Simulation summary

crystal, symmetry, functional, remark, magnetic moment [μ_B/atom], observed
Cs3Li2AlAs2Te, Cmme, r²SCAN+rVV10, -, 0.00, -
Al₂₄GeSi₅O₄₈, "P2/m, No. 10", r2SCAN meta-GGA, -, 0.00, -
CoPt, P63/mmc, r2SCAN meta-GGA, -, 1.23, "CoPt (tetragonal, P4/mmm): saturation moment per atom = 1.18 μB (low temperature)"
KTlCS₃, "Cc, No. 9", r²SCAN+rVV10, -, 0.00, -
Na₂HgS₂, "Cmce, No. 64", r2SCAN meta-GGA, -, 0.00, -
Ce₇Y₂Pt₂Pa₂O₂₄, "Cm, No. 8", r2SCAN meta-GGA, -, 0.00, -
HfNF, "P2₁/m, No. 11", r²SCAN+rVV10, -, 0.00, -
Bi12SnO19, R3, r²SCAN+rVV10, -, 0.00, -
MgMo₃F₂₀, "P2₁/c, No. 14", r²SCAN+U+rVV10, -, 0.00, -
Sc₂Ru₃RhAl₄, "P3m1, No. 156", r2SCAN meta-GGA, -, 0.00, -
Cs₂CuTaSe₄, "P1, No. 1", r²SCAN+rVV10, -, 0.00, -
Pb₄ScNb₃O₁₃, "R3m, No. 160", r2SCAN meta-GGA, -, 0.00, -
WF₄, "P1̄, No. 2", r2SCAN meta-GGA, -, 0.00, -
Hf₄CuAu₃, "Pmm2, No. 25", r2SCAN meta-GGA, the magnetic order is undecided, 0.29, -
ordered In₀.₅Ga₀.₅F₂, "Pnma, No. 62", r²SCANh, -, 0.00, -
Ca2Cu3TaO6, C2/m, r2SCAN meta-GGA, -, 0.00, -
Co₃Ni₂Al₅, "R3̄m, No. 166", r2SCAN meta-GGA, -, 0.28, -
Sr₃Ge₂Si₂Te, "I4̄2m, No. 121", r²SCAN+rVV10, -, 0.00, -
Cu₂SiSe₂S, "Cc, No. 9", r2SCAN meta-GGA, -, 0.00, -
Sb₈Te, "P3̄m1, No. 164", r²SCAN+rVV10, -, 0.00, -
LiCaYMg₃N₄, "Pc, No. 7", r2SCAN meta-GGA, -, 0.00, -
CaNd₃Ta₂N₆, "C2/m, No. 12", r2SCAN meta-GGA, 4f moments left out, 0.00, -
LiNb₈B₃O₈, "P3̄m1, No. 164", r2SCAN meta-GGA, -, 0.00, -
InSe3, P1, r²SCAN+rVV10, -, 0.00, -
Nd16O25, R3, r2SCAN meta-GGA, 4f moments left out; the magnetic order is undecided, 0.05, -
InHf4Sn2N3, R-3m, r2SCAN meta-GGA, -, 0.00, -
Fe₃Ru₂Si₃, "P6₃/mcm, No. 193", r2SCAN meta-GGA, -, 0.00, -
BaAl₂HfO₆, "P1̄, No. 2", r2SCAN meta-GGA, -, 0.00, -
Li₅AgO₄, "Fddd, No. 70", r2SCAN meta-GGA, -, 0.00, -
Rb2LiLaH6, Fm-3m, r2SCAN meta-GGA, -, 0.00, -
BaTiTeO6, Pnma, r2SCAN meta-GGA, -, 0.00, -
Li₃BiO₄, "P4₂/mnm, No. 136", r²SCAN+rVV10, -, 0.00, -